Calculated properties

Crystal; Case; Theory; Remark; Result
Ni substituting for Si at the coincidence interface of Pnma NiSi(010) with Ta-terminated WC-type TaN(0001); one antisite atom per 1.42 nm², matched at 5:19 surface cells, rotated by 7.4°, TaN strained by 3.5% and -3%; r²SCAN; "not checked against measurements; an idealized interface, with no sites tried inside the TaN"; minimum segregation energy over all sites, relative to a substitutional site in bulk NiSi (negative if bound) -1.80 eV
P substituting for Si at the (011) twin boundary in MnP-type NiSi; substituting for Si 2.0 Å from the boundary plane, one solute atom per 0.66 nm²; r²SCAN; not checked against measurements; ΔE_seg from a substitutional site in bulk NiSi (negative = attractive) -0.11 eV